Computed values

Crystal & Case & Functional & Effective coordination number of Gd & Average length of bonds to Gd [angstrom] & Effective coordination number of Zr & Average length of bonds to Zr [angstrom] & Effective coordination number of O & Average length of bonds to O [angstrom] \\
\hline
vacancy-compensated Gd-doped ZrO2 in the antipolar Pbca structure, 6.25% Gd on cation sites, 1.56% V_O on O sites & on a (001) polar-phase template at -1% epitaxial strain, in its own energetically favored orientation, one Zr30Gd2O63 quasirandom configuration & r²SCAN+rVV10 & 6.4 & 2.289 & 6.7 & 2.142 & 3.4 & 2.145 \\